Calculated properties

r²SCAN shifted to the HSE06 gap run on triclinic SrHgAs2O7 (P-1, no. 2) finished: direct absorption edge (α = 1 μm⁻¹) = 4.05 eV, theoretical absorption onset energy minus bandgap = 0.85 eV, direct absorption edge (α = 10 μm⁻¹) = 4.76 eV, direct optical absorption coefficient α at λ = 589 nm = 0.00 per μm, maximum theoretical PV efficiency for a 0.5-micrometer-thick absorber (direct absorption only) = 0.5 %
r²SCAN+U+rVV10 shifted to the HSE06 gap run on tetragonal CsK2MnCl5 (I4/mcm, no. 140) finished: direct absorption edge (α = 1 μm⁻¹) = 5.73 eV, theoretical absorption onset energy minus bandgap = 0.08 eV, direct absorption edge (α = 10 μm⁻¹) = 6.77 eV, direct optical absorption coefficient α at λ = 589 nm = 0.00 per μm, maximum theoretical PV efficiency for a 0.5-micrometer-thick absorber (direct absorption only) = 0.0 %
r²SCAN shifted to the HSE06 gap run on Y6SeO12 (R-3) finished: direct absorption edge (α = 1 μm⁻¹) = 4.09 eV, theoretical absorption onset energy minus bandgap = 0.17 eV, direct absorption edge (α = 10 μm⁻¹) = 5.56 eV, direct optical absorption coefficient α at λ = 589 nm = 0.00 per μm, maximum theoretical PV efficiency for a 0.5-micrometer-thick absorber (direct absorption only) = 0.0 %
r²SCAN shifted to the HSE06 gap run on monoclinic KNa4SbO5 (C2/m, no. 12) finished: direct absorption edge (α = 1 μm⁻¹) = 3.51 eV, theoretical absorption onset energy minus bandgap = 0.55 eV, direct absorption edge (α = 10 μm⁻¹) = 4.16 eV, direct optical absorption coefficient α at λ = 589 nm = 0.00 per μm, maximum theoretical PV efficiency for a 0.5-micrometer-thick absorber (direct absorption only) = 1.2 %